In3Ga2P4As (No. 119)
functional: r2SCAN meta-GGA
a-axis length: 4.062 Å
lattice constant c: 29.03 Å

(001) Au6CuAl2 surface (No. 69), slab thickness = 12.4 Å
functional: r2SCAN+SOC
remark: doubtful
DOS near EF (about ±0.2 eV): 0.317 states/eV per atom

CaPt3B (No. 187), C_B defect, 1 out of 6
functional: r2SCAN meta-GGA
substitution energy: 3.0 eV

(100) Pb3SnSe4 surface (No. 139), slab thickness = 9.1 Å
functional: HISS
computed direct gap Eg,dir: 0.971 eV

Cu2GeSe3 (Cm)
functional: DFT (PBEsol)
remark: doubtful: it relaxed to a cell whose proportions differ from the given one's by over 8%
DOS near EF (about ±0.4 eV): 0.207 states/eV per atom

Cr5WOs2S8 (No. 1)
functional: MACE-MPA-0 (machine-learned potential)
VRH shear modulus G: 35.96 GPa
aggregate Young's modulus Y (VRH): 96.88 GPa
highest Gamma-point phonon wavenumber of the calculated cell: 364.1 cm⁻¹
ν_VRH: 0.347
longitudinal wave velocity of the polycrystalline aggregate: 4.437 km/s
vt (polycrystal): 2.148 km/s

AgCd2BSe4 (I-4)
functional: r2SCAN meta-GGA
cell volume per atom: 24 Å^3/atom

Ba2PdAu3Ga4 (P-4m2), neutral Ga vacancy (site 1 of 3), 30-atom cell
functional: DFT (PBEsol)
DOS near EF (about ±0.4 eV): 0.558 states/eV per atom

In3AlNP3 (R3m), neutral P vacancy (site 2 of 6), 48-atom cell
functional: r2SCAN meta-GGA
average outward displacement of the defect's nearest neighbors: -0.128 Å
displacement d_max of the most displaced host atom: 0.686 Å

Cu2Ag3PdSn2 (Pm)
functional: BLYP
remark: doubtful: it includes the strain energy of another functional's geometry
Cu3Ag3Sn2–Ag3Pd3Sn2 mixing energy (Pmm2 endmembers as reference): -12.01 meV/atom

MgPtO3 (No. 161), Cu_Mg defect, 1 out of 8
functional: r2SCAN meta-GGA
reflectivity at 589 nm: 32.87 %
n at 589 nm: 3.617
n at 193 nm: 1.226
extinction coefficient κ (λ = 193 nm): 1.207

SnZnS2, In_Zn defect in a sheet, 1 out of 8
functional: DFT (PBEsol)
net spin magnetisation per cell: 1 μB
largest on-site spin moment: 0.132 μB

ScZr4N5, (110) film, about 10 Å thick ({210} on the underlying cubic axes), with C for the outermost N
functional: r2SCAN meta-GGA
E_vac − EF: 3.0 eV

(010) KNaPdS2 surface (No. 36), slab thickness = 11.0 Å
functional: r2SCAN+D3(BJ)+SOC
remark: doubtful: it includes the strain energy of another functional's geometry
surface energy per unit area: 0.7 J m-2

LaCu2GaGe (No. 107), Au_Ga defect, 1 out of 5
functional: r2SCAN meta-GGA
a-axis length: 4.267 Å
lattice constant c: 10.08 Å
average distance from the dopant site to its 5 nearest neighbors: 2.644 Å
ΔV_atom/V_atom: 0.760 %

Mo3ReS7Te (No. 6), v_S[0] defect (site 2 of 7), 24-atom simulation cell, with respect to the elemental phases
functional: SevenNet-l3i5 (machine-learned potential)
remark: doubtful: it includes the strain energy of another functional's geometry
defect formation energy: 2.9 eV